DFT results

Zn5Ag2Y [Immm, #71] was studied in r²SCAN, where its ΔE_f equals -0.16 eV/atom.